Task: estimate the HSE result for In$_{3}$AgAs$_{2}$Te$_{2}$ [P$\bar{4}$m2, No. 115] (temperature: 300).
Answer: fractional four-phonon scattering rate Γ$_{4}$/Γ$_{tot}$ of heat-carrying phonons at 300 K from the HSE06 Boltzmann transport equation (BTE) 23.5 % and κ-weighted median phonon MFP (HSE06, BTE, 300 K) 37.3 nm

Q: What does r²SCAN give for Co$_{4}$Fe$_{2}$MnGe [I4/mmm, No. 139]?
A: The ρ$_{calc}$ is 8.56 g cm⁻³, the decomposition energy (negative if stable) is 6 meV atom⁻¹, the cohesive energy is 4.65 eV per atom and the density of states at the Fermi energy is 0.20 per eV per atom.

Q: What does r²SCAN give for ordered NiGe$_{0.25}$Si$_{0.75}$ [P2$_{1}$/m, No. 11]?
A: The plasma frequency anisotropy ω$_{p}$,mid/ω$_{p}$,max along the principal axes is 0.96, the fraction of incident solar radiation absorbed by a flat surface is 46 %, the visible light transmission (VLT) at 200 nm film thickness is 0.00 %, the −Re(ε)/Im(ε) at a wavelength of 555 nm is 0.00, the R(555 nm) is 53 % and the difference in reflectivity between polarization directions at a wavelength of 555 nm is 5 points.

Q: What does r²SCAN give for Ba$_{2}$Te$_{3}$ [P$\bar{1}$, No. 2]?
A: The ρ$_{calc}$ is 5.11 g cm⁻³, the decomposition energy (negative if stable) is 65 meV atom⁻¹ and the cohesive energy is 3.82 eV per atom.